DFT results

| Crystal | Space group | Case | Method | Remark | a_iso(⁹¹Zr) [MHz] |
|---|---|---|---|---|---|
| monoclinic ZrO2 | P21/c | interstitial F next to interstitial H, charge -1, spin 1/2, about C1 symmetry, nucleus: Zr with 7 O at 2.06 to 2.28 Å, 3.34 Å from the atom with the most spin | r2SCAN on HSE06 geometries | hardly checked against measurements for such a metal; this charge is never the stable one; much of the isotropic part may be the PAW potential's error; the isotropic part is numerically unsure by about 3 MHz; the orbital term is left out, and may be large; the isotropic part lacks core polarization; in a test radical the isotropic part was over 25% off the all-electron value | 7.52 |